Formula & Symmetry & Theory & C11 [GPa] & C12 [GPa] & C13 [GPa] & C33 [GPa] & C44 [GPa] & C66 [GPa] \\
\hline
La$_{2}$MgNi$_{2}$ & P4/mbm & r2SCAN meta-GGA & 71.9 & 49.0 & 46.3 & 85.3 & 27.5 & 28.0 \\